DFT results

rev-vdW-DF2 gives an adatom of Y on free-standing monolayer 2H-MoSe2 (remark: the same atoms are lower as another defect; not checked against measurements) a neutral-defect formation energy with μ_Y from hcp Y of 2.15 eV.

rev-vdW-DF2 gives Nb on W's site beside an adatom of H in free-standing monolayer 2H-WS2 (remark: the same atoms are lower as another defect; a lower bound, as the guest's own compounds aren't counted; not checked against measurements) an E_form (neutral, W-rich, Nb ref. bcc Nb, H ref. H2 gas) of -0.16 eV and an E_form (neutral, S-rich, Nb ref. bcc Nb, H ref. H2 gas) of -2.65 eV.

r²SCAN+rVV10 predicts that Mg on W's site in free-standing monolayer 2H-WSe2 (remark: a lower bound, as the guest's own compounds aren't counted; not checked against measurements) has a formation energy E_f of the neutral defect in the W-rich limit, relative to hcp Mg of 2.35 eV and a formation energy E_f of the neutral defect in the Se-rich limit, relative to hcp Mg of 0.73 eV.

rev-vdW-DF2 gives an adatom of H on free-standing monolayer MoS2 (2H) under 4% biaxial tension (remark: depends on the cell's size; not checked against measurements) an E_form (neutral, from H2 gas) of 1.27 eV.

rev-vdW-DF2 gives freestanding monolayer h-BN with CH at the N site (remark: a lower bound, as the guest's own compounds aren't counted; not checked against measurements) an E_f (q = 0), B-rich, μ_C from graphite and μ_H from H2 gas of 0.20 eV and an E_f (q = 0), N-rich, μ_C from graphite and μ_H from H2 gas of 2.75 eV.

HSE06 hybrid DFT predicts that adsorbed Ni atom (Ni_ad) on free-standing monolayer 1T-PtSe2 (remark: a hybrid suits the metal reservoir poorly; not checked against measurements) has a formation energy of the neutral defect relative to bulk fcc Ni of 1.58 eV.

r²SCAN+rVV10 gives substitutional Mn on the Mo site next to Te vacancy in freestanding 2H-MoTe2 monolayer (remark: a lower bound, as the guest's own compounds aren't counted; not checked against measurements) a formation energy of the neutral defect (Mo-rich, Mn from α-Mn) of 2.24 eV and a formation energy of the neutral defect (Te-rich, Mn from α-Mn) of 1.91 eV.